At the r²SCAN level, Sc2MgCu2Au2Al [P-4m2] shows an electric field gradient Vzz at Au of 5.72 ×10²¹ V/m², an Au-site field-gradient asymmetry parameter of 0.43, a magnitude of the Au quadrupole coupling constant of 75.7 MHz and a position of the highest-frequency peak in the gold NQR spectrum of 39.0 MHz. According to r²SCAN, Ti4AuC2Sb [P-6m2] has an electric field gradient Vzz at Au of -35.4 ×10²¹ V/m², an Au-site field-gradient asymmetry parameter of 0.00, a magnitude of the Au quadrupole coupling constant of 468 MHz, a position of the highest-frequency peak in the gold NQR spectrum of 234 MHz and an electric field gradient Vzz at C of 0.07 ×10²¹ V/m². According to r²SCAN, Ti3AuIn2 [P4/mmm] has an electric field gradient Vzz at Au of -24.7 ×10²¹ V/m², an Au-site field-gradient asymmetry parameter of 0.00, a magnitude of the Au quadrupole coupling constant of 327 MHz and a position of the highest-frequency peak in the gold NQR spectrum of 163 MHz. At the r2SCAN+U level, AuCrO4 [P2_1/m] shows an electric field gradient Vzz at Au of 10.9 ×10²¹ V/m², an Au-site field-gradient asymmetry parameter of 0.16, a magnitude of the Au quadrupole coupling constant of 144 MHz and a position of the highest-frequency peak in the gold NQR spectrum of 72.4 MHz. According to r²SCAN, AuGeS [Pca21] has an electric field gradient Vzz at Au of 8.87 ×10²¹ V/m², an Au-site field-gradient asymmetry parameter of 0.96, a magnitude of the Au quadrupole coupling constant of 117 MHz and a position of the highest-frequency peak in the gold NQR spectrum of 67.1 MHz. At the r²SCAN level, SmPtGe [Pnma] shows an electric field gradient Vzz at Pt of 15.2 ×10²¹ V/m² and a Pt-site field-gradient asymmetry parameter of 0.38. According to r²SCAN, Tm3Al2 [P42/mnm] has an electric field gradient Vzz at Al of 1.45 ×10²¹ V/m², an Al-site field-gradient asymmetry parameter of 0.56, a magnitude of the Al quadrupole coupling constant of 5.15 MHz and a position of the highest-frequency peak in the aluminum NQR spectrum of 1.47 MHz. At the r²SCAN level, Cs3Ca2HgF9 [P-3m1] shows an electric field gradient Vzz at Hg of -0.63 ×10²¹ V/m², a Hg-site field-gradient asymmetry parameter of 0.00, a magnitude of the Hg quadrupole coupling constant of 5.93 MHz and a position of the highest-frequency peak in the mercury NQR spectrum of 2.97 MHz. According to r²SCAN, Zr2Au [I4/mmm] has an electric field gradient Vzz at Au of -22.1 ×10²¹ V/m² and an Au-site field-gradient asymmetry parameter of 0.00. According to r²SCAN, Pt2Cu3 [C2/m] has an electric field gradient Vzz at Pt of -3.87 ×10²¹ V/m² and a Pt-site field-gradient asymmetry parameter of 0.58. According to r²SCAN, Ca2PbOsO6 [R3] has an electric field gradient Vzz at Os of 2.89 ×10²¹ V/m², an Os-site field-gradient asymmetry parameter of 0.00, a magnitude of the Os quadrupole coupling constant of 60.1 MHz and a position of the highest-frequency peak in the osmium NQR spectrum of 30.0 MHz. According to r²SCAN, YAgAu2Ga2 [P-3m1] has an electric field gradient Vzz at Au of 16.1 ×10²¹ V/m², an Au-site field-gradient asymmetry parameter of 0.00, a magnitude of the Au quadrupole coupling constant of 212 MHz and a position of the highest-frequency peak in the gold NQR spectrum of 106 MHz.